Compound	Symmetry	Case	Method	Remark	Result
In5GaP4As2	#1	-	PET-OMAD-S+D3(BJ) (machine-learned potential)	-	volume 25 Å³ per atom
3R-molybdenum diselenide	#160	-1% uniaxial strain along [11-20]	rVV10	-	volume 21 Å³ per atom
zinc nitride ZnN6	#5	+2% uniaxial strain along [100]	DFT-r2SCAN	-	lattice constant a 11.19 Å; lattice constant b 5.565 Å; density 2.507 g/cm³; mean distance to the nearest neighbour 1.279 Å; longest distance from N to its first shell of neighbours 1.222 Å; mean transverse strain -0.794 %
zinc copper germanide Zn2Cu3Ge	#166	-	DFT-PBEsol	-	energy of formation 0.0 eV per atom
β-diniobium carbide	-	-	AM05	-	lowest optical phonon at the zone centre (negative if imaginary) 145.0 cm⁻¹
Hf3TiCN3	#107	-	DFT-PBEsol	without LO-TO splitting	top optical phonon 643 cm⁻¹
Ga2Al3PN4	R3m	-	DFT-HSE06	-	density of states within about 0.2 eV of the Fermi level 0.059 states/eV per atom
anatase hafnium oxide	#141	at 6 GPa	HSE06+BSE	-	binding energy of the lowest direct exciton 0.541 eV
Mg5ZnSe2Te4	#156	-	PET-OMAD-S (machine-learned potential)	-	volume 30 Å³ per atom
B4P2AsSb	Pmm2	at 5 GPa	DD-r2SCANH	-	calculated smallest direct gap 1.422 eV
cerium palladium arsenide CePdAs	#194	-	PET-OMat-S (machine-learned potential)	-	energy of formation -1.1 eV per atom
MoRu3Al2	Cmmm	-	HSEsol	-	volume 13 Å³ per atom
In3GaB2Sb6	#156	-	WC	-	calculated band gap 0.0 eV
In2Ga3N3Sb2	#160	-	MACE-MPA-0 (machine-learned potential)	-	lowest optical phonon at the zone centre (negative if imaginary) 15.05 cm⁻¹
niobium germanide Nb7Ge	#200	-	DFT (LDA)	-	density of states within about 0.2 eV of the Fermi level 0.882 states/eV per atom
Pb5Se4Te	#166	-	SevenNet-0 (machine-learned potential)	-	lowest optical phonon at the zone centre (negative if imaginary) 25.59 cm⁻¹
cadmium zinc oxide CdZn4O5	#12	-	DFT-PBEsol	doubtful	static permittivity 44
NaLiTeO4	#82	+0.8% uniaxial strain along [110]	DFT-PBEsol	without LO-TO splitting	top optical phonon 769 cm⁻¹
CuHg2AlSe4	I-4	-	DFT-r2SCAN	-	energy of formation -0.5 eV per atom
lutetium scandium indium nitride LuSc2InN4	#139	-	DFT-PBEsol	doubtful: two programs disagree under PBEsol	hole mass (harmonic mean over directions) 0.381 m_e
InGa3As3N	#6	-	N12	-	volume 20 Å³ per atom
potassium calcium telluride K2CaTe2	#72	-	MGGAC	-	calculated band gap 3.6 eV
HfZr2N3	P-6m2	on the lattice of HfNb2N3	DFT-r2SCAN	-	density of states within about 0.4 eV of the Fermi level 0.296 states/eV per atom
BiSbTe2Br2	#6	-	HSE06+D3(BJ)	-	highest zone-centre vibration of the computed cell 186.0 cm⁻¹; energy of mixing from SbTeBr and BiTeBr in the P21/m structure -0.495 meV/atom
Rb2SeI4	#139	-	DFT-PBEsol	-	lowest optical phonon at the zone centre (negative if imaginary) 20.84 cm⁻¹; mean electronic relative permittivity 4.280; long-wavelength refractive index (mean over directions) 2.069
Ca3SnGe2Te6	P1	-	DFT-PBEsol	-	volume 30 Å³ per atom
thallium cadmium zinc fluoride Tl2CdZnF6	#123	-1.2% biaxial strain in the (001) plane	optB88-vdW	-	volume 16 Å³ per atom
Sr-Au compound Sr2Au	#58	-	PET-MAD-S 1.6 (machine-learned potential)	-	bulk modulus 22 GPa
cubic calcium metagermanate perovskite	-	-	DFT-r2SCAN	-	lowest optical phonon at the zone centre (negative if imaginary) 134.5 cm⁻¹; mean electronic relative permittivity 3.948; long-wavelength refractive index (mean over directions) 1.987; birefringence (extraordinary less ordinary index) 0.000
magnesium cadmium sulfide MgCd2S3	#164	-	DFT (LDA)	-	calculated band gap 0.7 eV
cadmium hafnate	#148	+0.8% biaxial strain in the (10-10) plane	DFT-r2SCAN	-	energy relative to the unstrained cell 1.116 meV/atom; mean in-plane stress, positive in tension 1.690 GPa
molybdenum iridium germanide MoIrGe	#216	on the lattice of TiIrGe	DFT-r2SCAN	-	resistivity at 300 K 34 μΩ cm